First-principles data

Q: What does r²SCAN give for a F interstitial in baddeleyite-type hafnium oxide (net spin 2 μB at charge +1 and 1 μB at charge 0, in a metastable form at charge 0) (remark: the same atoms are lower as another defect; one charge would lose its carrier to a band; this method missed its lab check)?
A: The E(+/0) - E_VBM is -0.02 eV and the E_CBM - E(+/0) is 4.60 eV.

Q: What does DD-RSH-CAM give for a Cr interstitial in h-boron nitride (remark: a lower state may be missing; less sure for a partly filled d or f shell; this method missed its lab check)?
A: The E(2+/+) - E_VBM is 2.36 eV, the E_CBM - E(2+/+) is 4.37 eV, the E(+/0) - E_VBM is 5.38 eV, the E_CBM - E(+/0) is 1.35 eV, the E(0/-) - E_VBM is 6.20 eV and the E_CBM - E(0/-) is 0.53 eV.

Task: estimate the r2SCAN with HSE06 band edges result for substitutional Zr in diamond (carbon) (remark: less sure for a partly filled d or f shell; the host's gap may be too narrow).
Answer: E(+/0) - E_VBM 0.69 eV and E_CBM - E(+/0) 4.61 eV

Q: What does DD-RSH-CAM give for a W interstitial in B-tantalum pentoxide (C2/c) (remark: a lower state may be missing; spin-orbit coupling matters here, and is left out; less sure for a partly filled d or f shell; an unsure finite-size correction; this method missed its lab check)?
A: The E(6+/5+) - E_VBM is 3.09 eV and the E_CBM - E(6+/5+) is 2.56 eV.

Q: What does G0W0 from r2SCAN + r2SCAN relaxation energies give for Ta-site Mg in anosovite-type tantalum(V) nitride (on the 8f site with 6 N neighbours at a mean 2.09 Å) (remark: not converged with the cell's size; not checked against measurements)?
A: The E(+/0) - E_VBM is 0.87 eV.

Task: estimate the DD-r2SCAN result for Zr-site Hg in monoclinic zirconia (P21/c) (net spin 0 μB at charge 0 and 1 μB at charge -1, in a metastable form at charge -1) (remark: one charge is never the lowest (negative U)).
Answer: E(0/-) - E_VBM 4.35 eV and E_CBM - E(0/-) 1.66 eV

Q: What does r2SCAN with HSE06 band edges give for Zr-site Au in HfZrO4 (HZO) (P21) (an ordered alloy) (remark: spin-orbit coupling matters here, and is left out; less sure for a partly filled d or f shell; the host's gap may be too narrow)?
A: The E(2-/3-) - E_VBM is 3.40 eV and the E_CBM - E(2-/3-) is 2.31 eV.

Q: What does HSE06 give for C-site N in B4C (boron carbide) (Cm) (on the 2a site with 4 B neighbours at a mean 1.56 Å) (remark: the host's gap may be too narrow; this method missed its lab check)?
A: The E(+/-) - E_VBM is 2.63 eV and the E_CBM - E(+/-) is 1.16 eV.

Q: What does HSE06 give for Li-site W in ferroelectric lithium tantalate (remark: spin-orbit coupling matters here, and is left out; less sure for a partly filled d or f shell; an unsure finite-size correction; the host's gap is unsure)?
A: The E(5+/4+) - E_VBM is 3.23 eV and the E_CBM - E(5+/4+) is 2.26 eV.

Q: What does DD-RSH-CAM + a hydrogenic model with r2SCAN's band mass give for a Zn interstitial in In4AsP3 (P-43m) (an ordered alloy) (remark: a lower state may be missing; this method missed its lab check)?
A: The E(2+/+) - E_VBM is 1.15 eV and the E_CBM - E(2+/+) is 0.03 eV.

Task: estimate the HSE06 result for substitutional defect (NH2)_Se in an unsupported 2H-WSe2 monolayer (remark: a charge is only barely stable; such values missed their lab check).
Answer: E(0/-) - E_VBM 2.05 eV, E_CBM - E(0/-) 0.02 eV and CTL (0/-1) w.r.t. vacuum -3.42 eV

Q: What does HSE06 give for an O interstitial in α-calcium fluoride (remark: a lower state may be missing; the guest may have taken a host atom's site; the host's gap may be too narrow; this method missed its lab check)?
A: The E(0/-) - E_VBM is 3.85 eV, the E_CBM - E(0/-) is 5.59 eV, the E(-/2-) - E_VBM is 4.98 eV and the E_CBM - E(-/2-) is 4.47 eV.